First-principles data

| compound | space group | theory | remark | result |
|---|---|---|---|---|
| cubic InAs (110) deposited on tetragonal CuGaTe$_{2}$ (110) | - | r2SCAN+rVV10 with HSE06 band edges | - | valence offset (film less substrate) -0.177 eV; conduction offset (film less substrate) -1.09 eV |
| P-3m1 Ge2Sb2Te5(0001) on P41212 SiO2(001) | - | r2SCAN+rVV10 | - | shortest distance across 2.31 Å; interface dipole -2.79 eV |
| hexagonal Zr$_{3}$Al$_{3}$C$_{5}$ (0001)/TiSi$_{2}$ (010) (Fddd), coincidence cell 2 | - | r2SCAN+rVV10 | - | work of separation 2.35 J/m²; shortest distance across 2.42 Å; contact potential -0.887 eV |
| orthorhombic HfSi$_{2}$ (010)/t-HfO$_{2}$ (101), coincidence cell 4 | - | r2SCAN+rVV10 | this method failed a lab check: work of separation | work of separation 1.59 J/m² |
| NbZr on a-ZrO$_{2}$ | - | r2SCAN with HSE06 band edges | a learned potential made the glass; doubtful | hole barrier 4.14 eV |
| BiOBr/Bi$_{2}$Te$_{3}$ heterobilayer | - | r2SCAN+rVV10 with HSE06 band edges | this method failed a lab check: barrier for holes | hole barrier from the lower sheet into the upper 2.33 eV |
| rhombohedral B$_{6}$As (10-11)/monoclinic SrBi$_{2}$O$_{4}$ (100) | - | r2SCAN+rVV10 | - | work of separation 0.986 J/m²; shortest distance across 1.41 Å; interface dipole 2.99 eV |
| cubic Si (111)/TiO$_{2}$ (110) (P4$_{2}$/mnm) | - | r2SCAN+rVV10 | - | shortest distance across 1.69 Å |
| rhombohedral IrF$_{3}$ (10-14) deposited on rhombohedral RhF$_{3}$ (10-14), coincidence cell 3 | - | r2SCAN+rVV10 with HSE06 band edges | - | valence offset (film less substrate) 1.01 eV; conduction offset (film less substrate) 1.04 eV |
| P63/mmc Zr(0001) on Pm-3m TaIr3(111) | - | r2SCAN+rVV10 | - | work of separation 5.20 J/m²; shortest distance across 2.60 Å; contact potential -1.02 eV |
| F-43m AlAs(110) on P42/mnm SnO2(100) | - | r2SCAN+rVV10 with HSE06 band edges | - | valence offset (film less substrate) 2.93 eV; conduction offset (film less substrate) 2.06 eV |
| Pca21 ZrO2(100) on Fm-3m KF(100) | - | r2SCAN+rVV10 with HSE06 band edges | - | valence offset (film less substrate) 1.62 eV; conduction offset (film less substrate) -1.28 eV |
| Be on InGaP2(110) | - | r2SCAN | - | interface energy 1.60 J/m² |
| body-centered cubic V (110)/cubic Y$_{2}$O$_{3}$ (110) | - | r2SCAN+rVV10 | this method failed a lab check: work of separation | work of separation 1.73 J/m² |
| 4H-SiC/a-Ta$_{0.7}$Hf$_{0.3}$O$_{2.35}$ interface | - | dielectric-dependent PBE0 | a learned potential made the glass | computed insulator gap 5.75 eV |
| cubic GaAs (110) deposited on tetragonal Ba$_{3}$In$_{2}$O$_{6}$ (001), coincidence cell 2 | - | r2SCAN+rVV10 with HSE06 band edges | - | valence offset (film less substrate) 1.39 eV; conduction offset (film less substrate) 0.582 eV |
| tetragonal YSi$_{2}$ (001)/tetragonal AlInAs$_{2}$ (100) [zincblende (110)] | - | r2SCAN+rVV10 | this method failed a lab check: work of separation | work of separation 1.02 J/m² |
| Ta3Ti on amorphous Al2O3 | - | r2SCAN | a learned potential made the glass; this method failed a lab check: effective work function on HfO₂ | effective work function 3.82 eV |
| ZnO/Mg$_{0.3125}$Cd$_{0.0625}$Zn$_{0.625}$O heterojunction, pseudomorphic on ZnO(0001) | - | HSE06 + spin-orbit coupling | - | electron barrier from the first layer into the second 0.280 eV; computed first layer's gap 2.47 eV; computed second layer's gap 2.89 eV |
| face-centered cubic Pt (110)/rhombohedral NaInSe$_{2}$ (10-14) | - | r2SCAN+rVV10 | this method failed a lab check: work of separation | work of separation 1.91 J/m² |
| AgTaO$_{3}$/Ba$_{0.5}$Pb$_{0.5}$TiO$_{3}$ heterojunction, pseudomorphic on Ba$_{0.5}$Pb$_{0.5}$TiO$_{3}$(001) | - | a dielectric-dependent hybrid + spin-orbit coupling | this method failed a lab check: barrier for electrons | electron barrier from the first layer into the second -0.341 eV |
| Cu$_{3}$Si | No. 194 | r2SCAN | - | density 7.80 g/cm³; energy above competing phases 24 meV/atom; cohesive energy 4.14 eV/atom; states at Fermi level 0.25 per eV per atom |
| MoSe$_{2}$/WTeS heterobilayer | - | r2SCAN+rVV10 with HSE06 band edges | - | electron barrier from the lower sheet into the upper 0.537 eV |
| hexagonal CdSe (10-10)/cubic InP (111)A, coincidence cell 2 | - | r2SCAN+rVV10 | - | work of separation 0.924 J/m²; shortest distance across 2.51 Å; interface dipole 0.859 eV |
| tetragonal TiAl$_{3}$ (101)/orthorhombic K$_{2}$PtS$_{2}$ (011) | - | r2SCAN+rVV10 | this method failed a lab check: work of separation | work of separation 0.701 J/m² |
| hexagonal Mg (10-10) contact on cubic PbSe (100) | - | r2SCAN+rVV10 with HSE06 band edges | this method failed a lab check: a barrier's change between two metals on one substrate | hole barrier 0.829 eV |
| t-ZrO$_{2}$ (100) deposited on cubic PbS (110), coincidence cell 2 | - | r2SCAN+rVV10 with HSE06 band edges | - | valence offset (film less substrate) -2.73 eV; conduction offset (film less substrate) 2.52 eV |
| β-(In0.25Ga0.75)2O3/β-AlIn0.5Ga0.5O3 heterojunction, pseudomorphic on β-(In0.25Ga0.75)2O3(010) | - | a dielectric-dependent hybrid + spin-orbit coupling | this method failed a lab check: barrier for holes | hole barrier from the first layer into the second 0.0600 eV |
| orthorhombic ZnAs (001)/trigonal SiO$_{2}$ (10-10) | - | r2SCAN+rVV10 | - | shortest distance across 1.86 Å |
| cubic ScN (100) deposited on monoclinic Zn$_{3}$Mo$_{2}$O$_{9}$ (10-2) | - | r2SCAN+rVV10 with HSE06 band edges | - | valence offset (film less substrate) 2.12 eV; conduction offset (film less substrate) -1.36 eV |
| face-centered cubic Au (111) contact on monoclinic Cu$_{2}$SiSe$_{3}$ (010) | - | r2SCAN+rVV10 with HSE06 band edges | this method failed a lab check: a barrier's change between two metals on one substrate | electron barrier 0.744 eV; hole barrier 0.669 eV |
| cubic Laves phase ScNi$_{2}$ (111) contact on high-temperature BaGeO$_{3}$ (001) | - | r2SCAN+rVV10 with HSE06 band edges | this method failed a lab check: a barrier's change between two metals on one substrate | electron barrier 0.278 eV; hole barrier 5.23 eV |